* delafossite AgRhO2 (R-3m), substitutional Er on the Ag site: r²SCAN with HSE06 band edges (remark: further charges may be stable) unpaired electrons outside 4f shells (charge +2) 0.00, unpaired electrons outside 4f shells (charge +1) 1
* celsian-type BaAl2Ge2O8, substitutional Tb on the Ba site: r²SCAN with HSE06 band edges unpaired electrons outside 4f shells (charge +1) 0.00, unpaired electrons outside 4f shells (charge 0) 1, unpaired electrons outside 4f shells (charge -1) 0.00